gas-phase dissociative ionization e⁻ + InMe3(PH3) → InMe3⁺ + PH3 + 2 e⁻; B2GP-PLYP-D3(BJ)//ωB97X-D3(BJ) (remark: not checked against measurements); thermochemical threshold Eth(0 K): 8.31 eV
gas-phase DI channel e⁻ + MoF(NH2) → 2e⁻ + Mo(NH2)⁺ + F; CCSD(T)//ωB97X-D3(BJ) (remark: not checked against measurements); thermochemical threshold Eth(0 K): 12.34 eV